{"compound": "Ti2V8GeSi5", "space_group": "P1", "system": "neutral H_i, 32-atom cell", "method": "DFT (r2SCAN)", "greatest distance moved by any host atom [angstrom]": 0.068}
{"compound": "SrCuTeO6", "space_group": "P312", "system": "neutral Te_i, 27-atom cell", "method": "DFT (r2SCAN)", "greatest distance moved by any host atom [angstrom]": 2.857}
{"compound": "Ag9In2Ga intermetallic", "space_group": "P4/mmm", "system": "neutral In_i, 24-atom cell", "method": "DFT (r2SCAN)", "greatest distance moved by any host atom [angstrom]": 1.941}
{"compound": "Y4CSn2", "space_group": "I4/mmm", "system": "neutral V_Y (10-fold site), 35-atom cell", "method": "DFT (r2SCAN)", "greatest distance moved by any host atom [angstrom]": 0.353}
{"compound": "SrPtGa6 intermetallic", "space_group": "P4/mmm", "system": "neutral H_i, 32-atom cell", "method": "DFT (r2SCAN)", "greatest distance moved by any host atom [angstrom]": 0.342}
{"compound": "ScIn6GaN8 (scandium indium gallium nitride)", "space_group": "Pm", "system": "neutral In_i, 32-atom cell", "method": "DFT (PBEsol)", "greatest distance moved by any host atom [angstrom]": 1.412}
{"compound": "CuInAl4O8 (copper indium aluminum oxide)", "space_group": "F-43m", "system": "neutral F_i, 28-atom cell", "method": "DFT (r2SCAN)", "greatest distance moved by any host atom [angstrom]": 1.054}
{"compound": "YGe2TaO8", "space_group": "I-4", "system": "neutral Li interstitial, 24-atom cell", "method": "DFT (r2SCAN)", "greatest distance moved by any host atom [angstrom]": 0.171}
{"compound": "Sn3Ge3Si2", "space_group": "R3m", "system": "neutral Si vacancy (site 2 of 2), 32-atom cell", "method": "DFT (r2SCAN)", "greatest distance moved by any host atom [angstrom]": 2.029}
{"compound": "La2Cr2C3 (lanthanum chromium carbide)", "space_group": "C2/m", "system": "neutral H_i, 28-atom cell", "method": "DFT (r2SCAN)", "greatest distance moved by any host atom [angstrom]": 0.093}
{"compound": "BaSr3Zr4O12 (barium strontium zirconium oxide)", "space_group": "Pm", "system": "neutral V_O (site 3 of 8), 40-atom cell", "method": "DFT (r2SCAN)", "greatest distance moved by any host atom [angstrom]": 0.093}
{"compound": "Y8ZnTe4Se3", "space_group": "R-3m", "system": "neutral Te interstitial, 32-atom cell", "method": "DFT (r2SCAN)", "greatest distance moved by any host atom [angstrom]": 2.644}